Simulation summary

We ran one-shot HSE06 on r2SCAN+rVV10 orbitals and geometries on a free-standing (110) slab of polar orthorhombic (Pca21) HfO₂ with 8 cation layers (polar axis c, with 1 NH3 taken up on each face per 36 Å² cell) (remark: not checked against measurements) and found that its specific surface energy (mean of both faces, relative to the crystal and free NH3 at 0 K) is 1.02 J m-2, its energy with respect to the bulk monoclinic (P21/c) phase and isolated NH₃ at 0 K is 361.8 meV per cation, its ΔE_bulk of the parent phase relative to the m-phase (P21/c) is 71.9 meV per cation and its average adsorption energy E_ads per NH₃ molecule, referenced to the clean slab (negative if favourable) is -1.489 eV. We ran r2SCAN+rVV10 on an unsupported 6-cation-layer ZrO₂ (100) slab cleaved from the antipolar Pbca phase (indexed on a 10.1 × 5.3 × 5.1 Å cell, with 1 HF taken up on each face per 27 Å² cell) (remark: not checked against measurements) and found that its specific surface energy (mean of both faces, relative to the crystal and free HF at 0 K) is 0.68 J m-2, its energy with respect to the bulk monoclinic (P21/c) phase and isolated HF at 0 K is 208.9 meV per cation, its ΔE_bulk of the parent phase relative to the m-phase (P21/c) is 21.0 meV per cation and its average adsorption energy E_ads per HF molecule, referenced to the clean slab (negative if favourable) is -2.410 eV.